At the PET-OMAD-S (machine-learned potential) level, tetragonal RbMoRuAs2 (I-4m2) (+2.4% [110] uniaxial strain, lateral dimensions fixed) shows an energy relative to the unstrained cell of 4.824 meV/atom and a uniaxial stress, positive in tension of 2.702 GPa. According to PET-OMAD-S (machine-learned potential), tetragonal ordered In0.5Al0.5P (P-4m2) (+2% (001) biaxial strain) has an energy relative to the unstrained cell of 5.386 meV/atom and a mean in-plane stress, positive in tension of 1.836 GPa. According to optB88-vdW, tetragonal CdZn2S2Se (I-4m2) (+2% [100] uniaxial strain, lateral dimensions fixed) has an energy relative to the unstrained cell of 2.829 meV/atom and a uniaxial stress, positive in tension of 1.895 GPa. At the EAM (force field) level, monoclinic PdCo2Ni (P21/m) ((100) in-plane biaxial strain of +2%, no out-of-plane cell relaxation) shows an energy relative to the unstrained cell of 10.64 meV/atom and a mean in-plane stress, positive in tension of 6.710 GPa. At the MACE-MPA-0+D3(BJ) (machine-learned potential) level, monoclinic ZrSn3S8 (C2/m) (+1% axial strain in the [010] direction) shows an energy relative to the unstrained cell of 0.897 meV/atom and a uniaxial stress, positive in tension of 1.265 GPa. At the DFT (PBE) level, Nowotny–Juza LiMgAs (-0.75% axial strain in the [001] direction) shows an energy relative to the unstrained cell of 0.303 meV/atom and a uniaxial stress, positive in tension of -0.632 GPa. According to PET-MAD-S 1.6+D3(BJ) (machine-learned potential), a sheet of BiSbSe3 (+4.8% biaxial strain in its plane) has an energy relative to the unstrained cell of 29.18 meV/atom and a mean in-plane stress, positive in tension of 3.118 N/m. At the rigid-ion Morse (force field) level, TiSi2O6 (C222) (-3% biaxial strain in the (001) plane) shows an energy relative to the unstrained cell of 10.63 meV/atom and a mean in-plane stress, positive in tension of -3.696 GPa. At the DFT (PBEsol) level, cubic boron nitride (F-43m) (-1.5% (111) biaxial strain) shows an energy relative to the unstrained cell of 9.214 meV/atom and a mean in-plane stress, positive in tension of -17.07 GPa. At the DFT (PBEsol) level, rhombohedral ordered In0.5Ga0.5N (R3m) (+1% [0001] uniaxial strain, lateral dimensions fixed) shows an energy relative to the unstrained cell of 1.199 meV/atom and a uniaxial stress, positive in tension of 3.128 GPa. At the r2SCAN+D4 level, rocksalt sodium bromide (+4.5% (001) biaxial strain) shows an energy relative to the unstrained cell of 12.25 meV/atom and a mean in-plane stress, positive in tension of 1.947 GPa. According to PET-OMAD-S+D3(BJ) (machine-learned potential), monoclinic ordered Cd0.25Zn0.75O (Cm) (+2% [100] uniaxial strain, lateral dimensions fixed) has an energy relative to the unstrained cell of 2.867 meV/atom and a uniaxial stress, positive in tension of 3.623 GPa. At the DFT (PBEsol) level, tetragonal ScInAlN3 (I4mm) (+1% (001) biaxial strain) shows an energy relative to the unstrained cell of 2.229 meV/atom and a mean in-plane stress, positive in tension of 3.281 GPa. At the PET-OMat-S (machine-learned potential) level, orthorhombic AuCuSn8 (C222) (strained +3% in shear between [100] and [001]) shows an energy relative to the unstrained cell of 1.351 meV/atom and a shear stress of 0.574 GPa. At the DFT (PBE) level, trigonal ordered Ga0.5Al0.5N (P3m1) ((0001) in-plane biaxial strain of +2.25%, no out-of-plane cell relaxation) shows an energy relative to the unstrained cell of 15.46 meV/atom and a mean in-plane stress, positive in tension of 9.513 GPa. According to PBE+D3, tetragonal PbAlS2F (P4/mmm) (strained +2.25% in shear between [001] and [100]) has an energy relative to the unstrained cell of 1.519 meV/atom and a shear stress of 1.217 GPa.